DFT results

K4O5Pa in #2 was studied in HSE06 hybrid DFT, where its calculated band gap equals 1.04 eV.
Al2Ni9Sb in #123 was studied in r2SCAN meta-GGA, where its field gradient Vzz (Al) equals -0.06 ×10²¹ V/m², its field gradient's asymmetry (Al) equals 0.00, its quadrupole coupling size (Al) equals 0.220 MHz, its highest NQR line (Al) equals 0.066 MHz, its field gradient Vzz (Sb) equals 6.02 ×10²¹ V/m² and its field gradient's asymmetry (Sb) equals 0.00.
Within r2SCAN meta-GGA, Dy2ReB6 in Pbam is found to have a resistivity times mean free path along worst axis of 115 ×10⁻¹⁶ Ω m².
BiC2PbSc4 in #187 was studied in r2SCAN meta-GGA, where its states at the Fermi level equals 0.43 per eV per atom.
Within r2SCAN meta-GGA, Ga12RuY4 in #229 is found to have a plasma frequency of 3.24 eV, a rms Fermi velocity of 4.25 ×10⁵ m/s and a resistivity times mean free path of 22.7 ×10⁻¹⁶ Ω m².
Within r2SCAN meta-GGA, Al3Ta5 in #12 is found to have a resistivity times mean free path along worst axis of 29.3 ×10⁻¹⁶ Ω m².
Within r2SCAN+U, NpV2O6 in C2/m is found to have a volume of 11.8 Å³ per atom.
Ba3Au2Ge2 in Immm was studied in r2SCAN meta-GGA, where its reflectance (450 nm) equals 37 %, its reflectance (550 nm) equals 40 %, its reflectance (633 nm) equals 39 % and its reflectance (650 nm) equals 38 %.